Simulation summary

## amorphous SiO<sub>2</sub> with 4.1 OH/nm², band of the O-H stretch of hydrogen-bonded OH bonded to Si (the 2nd highest in wavenumber of 3 such; one mode per cell) at the reacting site after the step O-H* + Hf(NEtMe)4 → O-Hf(NEtMe)3* + HNEtMe, 1.5 nm² supercell
r2SCAN+rVV10 results
remark: not checked against measurements; one small patch, and a learned potential made the glass; the product may have lower forms
infrared intensity per cell for polarization perpendicular to the surface: 0.2 km/mol

## Si(100)-(2×1), with one H on each dimer atom, band of the rock of CH3 bonded to C (mixed with the C-C stretch of CH3 bonded to C; rock of CH3 bonded to N; the 4th highest in wavenumber of 4 such; 2 modes per cell) at the reacting site after the step Si-H* + Hf(NEtMe)4 → Si-Hf(NEtMe)3* + HNEtMe, 1.2 nm² cell
DFT (PBEsol) results
remark: not checked against measurements; the product may have lower forms; rough, from few k-points
sum of the two in-plane components of the infrared intensity per cell: 82 km/mol

## β-Si<sub>3</sub>N<sub>4</sub>(0001) with 6.0 NH<sub>2</sub>/nm² and 6.0 NH/nm², band of the antisymmetric Mo-F stretch of F bonded to Mo (mixed with the wag of NH2 bonded to Si; motion of the slab's own bonds; 5 modes per cell) at the reacting site before the step N-MoF5* + NH3 → N-MoF4(NH2)* + HF (earlier: MoF6 binds at N-H and loses F as HF; one surface proton had also moved), 1.5 nm² supercell
DFT (PBEsol) results
remark: not checked against measurements; less sure, as it couples to atoms that were held
infrared intensity per cell for polarization perpendicular to the surface: 49 km/mol